Computed values

## CaNiZnSi2 (I-4m2)
r2SCAN results
average volume per atom: 16 Å³ per atom

## CsAg2AtCl2 (P2_1/m)
r2SCAN+rVV10 results
average volume per atom: 32 Å³ per atom